Calculated properties

1. Sr2Lu2O5 (space group No. 123): SOGGA (remark: doubtful) directionally averaged hole effective mass (harmonic mean) 1.509 m₀
2. AgAlO2 (space group P63/mmc): SOGGA11 (remark: doubtful) directionally averaged hole effective mass (harmonic mean) 3.011 m₀
3. HfZrS3Se (space group Pm): r2SCAN+D3(BJ) (remark: doubtful: two programs disagree under rev-vdW-DF2) directionally averaged hole effective mass (harmonic mean) 0.747 m₀
4. Ga2STe2 (space group Imm2), +1.5% biaxial strain in the (100) plane, other dimensions held: DFT (r2SCAN) directionally averaged hole effective mass (harmonic mean) 0.453 m₀, strain-induced change in total energy 2.564 meV per atom, direction-averaged in-plane stress σip (positive for tension) 0.983 GPa
5. RbIBr6 (space group No. 2): DFT-PBEsol (remark: doubtful) directionally averaged hole effective mass (harmonic mean) 1.361 m₀
6. corundum-type indium sesquioxide (space group No. 167): mBJ (remark: doubtful) directionally averaged hole effective mass (harmonic mean) 1.789 m₀
7. CF4 (space group Cmc21), at 2 GPa: PBEsol+D3 (remark: doubtful) directionally averaged hole effective mass (harmonic mean) 5.234 m₀
8. Cs2PbZn2S4 (space group No. 12), +1.6% (001) biaxial strain, out-of-plane dimension fixed: r2SCAN-L directionally averaged hole effective mass (harmonic mean) 1.333 m₀, strain-induced change in total energy 2.707 meV per atom, direction-averaged in-plane stress σip (positive for tension) 1.204 GPa
9. Ba2GeSe4 (space group No. 11), under biaxial strain of +3% in the (100) plane: DFT (r2SCAN) directionally averaged hole effective mass (harmonic mean) 0.601 m₀, strain-induced change in total energy 6.958 meV per atom, direction-averaged in-plane stress σip (positive for tension) 1.208 GPa
10. sodium antimonate (space group No. 63), uniaxial [010] strain of -1%: LAK directionally averaged hole effective mass (harmonic mean) 1.430 m₀
11. Ga7P2As4Sb (space group R3m): DFT (r2SCAN) (remark: doubtful: the gap is so narrow that the bands may be inverted) directionally averaged hole effective mass (harmonic mean) 0.155 m₀
12. SnGe6Se3Te4 (space group No. 160): DFT (r2SCAN) (remark: doubtful: the gap is so narrow that the bands may be inverted) directionally averaged hole effective mass (harmonic mean) 1.209 m₀
13. yttrium niobate (space group No. 141): DFT (r2SCAN) directionally averaged hole effective mass (harmonic mean) 1.539 m₀, arithmetic mean of the Voigt and Reuss shear moduli 44.89 GPa, E_VRH 121.4 GPa, C11 242.0 GPa, C12 69.38 GPa
14. Te (space group P41): TASK directionally averaged hole effective mass (harmonic mean) 0.362 m₀; vs expt.: Te (P3121): hole mass 0.19 m_e
15. BaLaBiZrO6 (space group No. 146): DFT-PBEsol directionally averaged hole effective mass (harmonic mean) 1.706 m₀, median ħω of optical transitions 6.844 eV
16. KRuAlH6 (space group No. 149): DFT-PBEsol (remark: doubtful) directionally averaged hole effective mass (harmonic mean) 3.545 m₀
17. Sr2CoNbO6 (space group No. 225): HLE17 (remark: doubtful) directionally averaged hole effective mass (harmonic mean) 3.704 m₀
18. PbSnS2 (space group No. 38), under biaxial strain of +0.5% in the (001) plane: hybrid DFT (HSE06) (remark: doubtful) directionally averaged hole effective mass (harmonic mean) 0.215 m₀
19. Zr2SnS2Se4 (space group No. 156): mBEEF directionally averaged hole effective mass (harmonic mean) 0.330 m₀
20. In2TeSe (space group P63mc): r2SCAN+D3(BJ) directionally averaged hole effective mass (harmonic mean) 0.184 m₀
21. BaLuCuTe3 (space group No. 63): DFT-PBEsol directionally averaged hole effective mass (harmonic mean) 0.273 m₀, median ħω of optical transitions 3.698 eV
22. C10H14O4Pt (space group P-1), at 1.5 GPa: GLLB-SC directionally averaged hole effective mass (harmonic mean) 2.002 m₀
23. HfSnPtS6 (space group No. 156): r2SCAN+D3(BJ) directionally averaged hole effective mass (harmonic mean) 1.336 m₀
24. brookite titania, shear strain of +3.6% between the [001] and [100] directions: DFT-PBEsol directionally averaged hole effective mass (harmonic mean) 1.472 m₀, strain-induced change in total energy 4.495 meV per atom, τ 3.748 GPa; vs expt.: unstrained TiO2 (anatase, I41/amd): hole mass 0.8 m_e
25. Pb4Sn4SeTe7 (space group No. 160): rSCAN (remark: doubtful) directionally averaged hole effective mass (harmonic mean) 0.090 m₀
26. YSc2In2N5 (space group No. 160): DFT (r2SCAN) directionally averaged hole effective mass (harmonic mean) 0.432 m₀
27. AlTiTaO6 (space group No. 102): TM directionally averaged hole effective mass (harmonic mean) 1.889 m₀
28. TaI3Br (space group C2/m): M06-SX (remark: doubtful) directionally averaged hole effective mass (harmonic mean) 0.665 m₀
29. Pb2AlNbO6 (space group No. 225), uniaxial [110] strain of +1.2%: DFT (r2SCAN) directionally averaged hole effective mass (harmonic mean) 0.444 m₀, strain-induced change in total energy 1.313 meV per atom, uniaxial normal stress (compression negative) 3.074 GPa
30. KGaGeO4 (space group No. 5): DFT (LDA) (remark: doubtful) directionally averaged hole effective mass (harmonic mean) 4.891 m₀
31. SnHgZn2S4 (space group No. 121), under biaxial strain of -3% in the (001) plane: DFT (r2SCAN) directionally averaged hole effective mass (harmonic mean) 1.321 m₀, strain-induced change in total energy 7.206 meV per atom, direction-averaged in-plane stress σip (positive for tension) -1.665 GPa
32. aluminum tetraoxycarbide (space group No. 36), uniaxial [001] strain of +1%: DFT-PBEsol (remark: doubtful) directionally averaged hole effective mass (harmonic mean) 6.233 m₀